Computed values

| Compound | Symmetry | System | Theory | Remark | Result |
|---|---|---|---|---|---|
| vanadium germanide (VGe₂) | I4/mmm | (100)-oriented surface, film thickness 8.1 Å | r²SCAN | doubtful | density of states N(E) averaged over approximately E_F ± 0.2 eV 0.590 states/eV per atom; spin polarisation near the Fermi level -10.13 %; highest spin moment of any atom 2.322 Bohr magnetons |
| Mg3PtAl3Ge2 | P-62m | (10-10) surface, 17.5 Å film | HSE | - | theoretical band gap 0.0 eV |
| cesium calcium cadmium sulfide (Cs₂CaCd₂S₄) | C2/m | (010)-oriented surface, film thickness 4.2 Å | r²SCAN | - | EA 2.3 eV |
| niobium tungsten tin sulfide (NbWSnS₆) | Cm | - | rVV10 | - | density of states N(E) averaged over approximately E_F ± 0.2 eV 0.412 states/eV per atom |